Computed values

With HSE06 on r²SCAN geometries, we obtain for a Ga atom (with a share of the trapped electrons; neighbours O at 1.89, 1.96 and 1.97 Å; nearest metal Zn at 2.41 Å; 5.71 Å from the defect) at interstitial H (charge -1; as a hydroxyl; nearest metals Zn at 2.2 Å, Zn at 2.4 Å, Zn at 2.4 Å, Zn at 2.5 Å and Zn at 2.6 Å) in non-crystalline Ga-Zn oxide of metal composition Ga:Zn = 1:2 (remark: such values missed their lab check; a learned potential made the glass; metals trap two of the electrons, and in HSE06 such forms are almost never as stable as charge +1; includes a lasting rearrangement of the glass) a quadrupole coupling C_Q of ⁷¹Ga of -30.4 MHz and a field-gradient asymmetry η of 0.50.

Calculations on a C_O center in HfO2 (Pca21) (4-fold Hf-coordinated O site, mean distance 2.18 Å, total magnetic moment 0 μB for q = +4 and 1 μB for q = +3, metastable configuration for q = +4) with HSE06 (remark: it has rearranged away from the named sites; such values missed their lab check) yield an emission width at 0 K (electron capture at charge +4) of 0.53 eV and an emission width at 0 K (hole capture at charge +3) of 0.56 eV.

With PBE0-D3(BJ)//ωB97X-D3(BJ), we obtain for the gas-phase dissociative ionization e⁻ + PtMe3(NH2) → PtMe2(NH2) + CH3⁺ + 2 e⁻ (remark: not checked against measurements) a thermochemical threshold energy at 0 K of 11.92 eV.

With HSE06, we obtain for a Co_Zr center in m-ZrO2 (charge -1, spin 2, about C1 symmetry, nucleus: O with 3 Zr at 2.11 to 2.21 Å and 1 Co at 2.33 Å, 2.33 Å from the atom with the most spin) a net p spin on the atom (in its PAW sphere) of 0.036 electrons.

Calculations on the reaction Ni(iPr-amd)* → Ni* + iPr-amd* on Ni/Si-terminated NiSi(010) (axes b < a < c) (iPr-amd: N,N'-diisopropylacetamidinate) with harmonic transition-state theory on rev-vdW-DF2 (remark: this method missed its lab check on barriers) yield a log10 of the forward rate constant in s⁻¹ (200 °C) of 2.6, a log10 of the forward rate constant in s⁻¹ (300 °C) of 4.4, a log10 of the forward rate constant in s⁻¹ (400 °C) of 5.6 and a log10 of the backward rate constant in s⁻¹ (300 °C, per site at unit coverages) of 4.0.

Calculations on the reaction O-Hf(OiPr)3* → O-HfH(OiPr)2* + Me2C=O (β-hydride elimination; following O-H* + Hf(OiPr)4 → O-Hf(OiPr)3* + iPrOH; the grafted Hf is bonded to one O and one OH of the surface) on α-cristobalite SiO2(101) with 4.9 single silanols per nm² (1.63 nm² cell) with RPBE//r²SCAN+rVV10 (remark: not checked against measurements) yield a reaction energy (to the separated products) of 1.86 eV, a reaction energy (to the adsorbed products, before desorption) of 1.72 eV and a desorption energy of the gaseous product of 0.14 eV.

Calculations on the loss of one H atom from adsorbed BH2F to the Rh(100) surface, leaving BHF* and H* with optB88-vdW//rev-vdW-DF2 (remark: the same calculation in rev-vdW-DF2 missed its lab check; no saddle, as the path falls straight to the products; further bonds break past the saddle) yield an energy of the proposed path's top above the adsorbed reactant of 0.00 eV and an energy of the proposed path's top relative to the gas-phase reactant of -0.14 eV.

Calculations on thermal ALD of TaSi2 on Si-terminated TaSi2(10-12) from TaH3Cp2, then SiCl4, then H2 (doses: 10 Pa for 2 s then 100 Pa for 10 s then 100 Pa for 10 s, with 5 s purges) with a mean-field microkinetic model on r²SCAN+rVV10//rev-vdW-DF2 (worse than guessing on published processes) (remark: this model missed its lab check; the model has no sink for the precursor's carbon, so any that stays limits growth; saturation is unsure, as dense layers rebuild the surface; no growth of TaSi2, with solid C favoured; that may be false, as this functional puts deposition too far uphill) yield a net Si growth per cycle (200 °C) of 0.00 atoms/nm² and a net Ta growth per cycle (200 °C) of 0.00 atoms/nm².

Calculations on the decomposition of adsorbed Al(Me-amd)(C2H5) to adsorbed Al(Me-amd) and C2H5 fragments on the Al/Ru termination of RuAl(110) (Me-amd: N,N'-dimethylacetamidinate) with rev-vdW-DF2 (remark: this method missed its lab check) yield an activation barrier from the adsorbed reactant of 0.18 eV.

Calculations on an ordered monolayer of the alkyne C20H38 (R-C≡CH → RCC* + ½ H2, R = octadecyl) on clean Ir(111) (4.49 × 10¹⁴ molecules/cm², 2 per cell) with r²SCAN+rVV10 on rev-vdW-DF2 geometries (remark: not checked against measurements) yield a work function of the uncoated surface of 5.64 eV.

Calculations on the reaction O-H* + O-SiH(NMe2)2* → (O)2SiH(NMe2)* + HNMe2 (later ligand exchange; following O-H* + SiH(NMe2)3 → O-SiH(NMe2)2* + HNMe2; the grafted Si is bonded to one O of the surface) on hydroxylated (0001) surface of α-Al2O3 with a bridging OH density of 15.3 nm⁻² (cell cross-section 1.37 nm² parallel to the surface) with r²SCAN+rVV10 (remark: this method missed its lab check on barriers; a higher saddle may lie on the way; a lower path may exist) yield an activation barrier of 0.88 eV.

Calculations on gaseous Ag(PH3) (name: (phosphine)silver) with binary-encounter-Bethe (BEB) theory on G0W0 levels//ωB97X-D3(BJ) (remark: not checked against measurements) yield a total electron-impact ionization cross section at 50 eV of 11.5 Å², a total electron-impact ionization cross section at 70 eV of 11.7 Å², a total electron-impact ionization cross section at 100 eV of 11.2 Å², a total electron-impact ionization cross section at 200 eV of 8.84 Å², a total electron-impact ionization cross section at 500 eV of 5.26 Å² and a total electron-impact ionization cross section at 1000 eV of 3.21 Å².

Calculations on the wet chemical oxidation of the Ge-Si bond in SiGe (cluster model Ge(SiH3)(OH)2-SiH3) by aqueous H2O2 (1 explicit waters beyond the reactants, c(etchant) = 1 mol/L, multistep oxidation) with ωB97M-V/SMD//B3LYP-D4 (remark: this method missed its lab check; ωB97M-V's barriers for Ge and SiGe are far above those from measured etch rates) yield a zero-point part of the Gibbs energy barrier at 25 °C of 0.8 kJ/mol and a thermal enthalpy part of the Gibbs energy barrier at 25 °C of -5.7 kJ/mol.

Calculations on an AbC AbC-stacked parallel bilayer of CaCl2 with the CdI2 layer structure (stacking notation starts at the bottom, capitals mark anions) with HSE06 on r²SCAN+rVV10 geometries (remark: not checked against measurements) yield a calculated band gap of 7.1 eV.

Calculations on the etch reaction CaF2(s) + 2 HI(g) → CaI2(g) + 2 HF(g) of CaF2 bulk (Fm-3m) with HSE06-D3(BJ)//r²SCAN+rVV10 (remark: only r2SCAN+rVV10 has a lab check's verdict) yield an overall reaction energy per atom removed of 3.75 eV.

Calculations on Si–H bond cleavage in SiH2(OH)-H by F⁻ in aqueous solution (3 added explicit waters, c(etchant) = 1 mol/L, along the associative path) with ωB97M-V/C-PCM//B3LYP-D4 (remark: this method missed its lab check) yield a Gibbs energy barrier at 25 °C (largest rise from the reactants or any minimum reached first) of 76.5 kJ/mol and a log10 of the Eyring rate per bond in s⁻¹ (25 °C, 1 mol/L of etchant) of -0.6.

Calculations on the band of the symmetric N-H stretch of weakly hydrogen-bonded NH2 bonded to Si (one mode per cell) at the reacting site after the step N-H* + RuCp2 → N-Ru(C5H5)* + CpH on β-Si3N4(0001) with 6.0 NH2 and 6.0 NH per nm² (1.5 nm² cell) with rev-vdW-DF2 (remark: the product may have lower forms) yield a mean length of the stretching bonds of 1.023 Å.

With RPBE//r²SCAN+rVV10, we obtain for the removal of one surface atom as PdCl2(g) on Cl adsorbed on clean Pd(111), coverage 7.6 nm⁻² (simulation cell with a 0.79 nm² cross-section parallel to the surface) (remark: not checked against measurements; an upper bound; its electronic state is in doubt; r2SCAN+rVV10's magnetism here may be an artefact) a removal energy (at the easiest site found, with any ligands taken from the surface) of 1.17 eV.

Calculations on a Ti_Cd center in zincblende CdTe (total magnetic moment 1 μB for q = +1 and 2 μB for q = 0) with HSE06 yield a transition level above valence band (+1/0) of 0.73 eV and a transition level below conduction band (+1/0) of 0.79 eV.

With HSE06, we obtain for a F_O-F_O pair in α-quartz GeO2 (P3121) (most stable geometry for each charge state) (remark: the pair may not be bound; its two charges lie on unlike sites or axes; not checked against measurements) a transition level above valence band (+2/0) of 3.14 eV.

Calculations on the Si-O bond cleavage of cluster Si(CH2OH)(OH)2-OSiH3 (modelling a low-k film or a silane monolayer) by aqueous HF (3 added explicit waters, c(etchant) = 1 mol/L, along the associative path) with LC-ωPBE-D3(BJ)/SMD//B3LYP-D4 (remark: this method missed its lab check) yield a Gibbs energy barrier at 25 °C (largest rise from the reactants or any minimum reached first) of 54.2 kJ/mol and a log10 of the Eyring rate per bond in s⁻¹ (25 °C, 1 mol/L of etchant) of 3.3.

Calculations on the band of the bend of CH bonded to two C and two Mo (mixed with the bend of CH bonded to two C and Mo; C-C stretch of CH bonded to two C and Mo; the 4th highest in wavenumber of 7 such; 2 modes per cell) at the reacting site before the step C5H5* + H* → CpH (earlier: CpH dissociates at a bond to H) on clean Mo(110) (cell covering 1.1 square nanometres) with r²SCAN+rVV10 (remark: such values missed their lab check in r2SCAN+rVV10) yield a harmonic wavenumber (intensity-weighted mean) of 1031 cm-1.

Calculations on the reaction SiH4* → SiH3* + H* on Co/Si-terminated CoSi(100) precovered with 1.9 (Cp) per nm² (1.56 nm² of surface per periodic cell) with harmonic transition-state theory on optB88-vdW//rev-vdW-DF2 (remark: the same calculation in rev-vdW-DF2 missed its lab check on clean surfaces' barriers) yield a log10 of the forward rate constant in s⁻¹ (200 °C) of 12.1, a log10 of the forward rate constant in s⁻¹ (300 °C) of 12.4, a log10 of the forward rate constant in s⁻¹ (400 °C) of 12.6, a log10 of the backward rate constant in s⁻¹ (300 °C, per site at unit coverages) of 10.2 and a log10 of the reaction probability per collision from the gas (300 °C, if the layer doesn't block it) of 0.0.

Calculations on a gain peak (mostly the symmetric B-H stretch of BH2 bonded to two Si) in the infrared difference spectrum (after less before, reacting groups only, field normal to the surface, 20 cm-1 line width) of the step B2H6(g) → BH3* + BH3(g) (at the two atoms of one dimer (bare Si and bare Si)) on otherwise H-terminated Si0.25Ge0.75(001)-(2×1) (cell covering 2.5 square nanometres) with r²SCAN+rVV10 (remark: the product may have lower forms) yield a harmonic wavenumber of 2510 cm-1.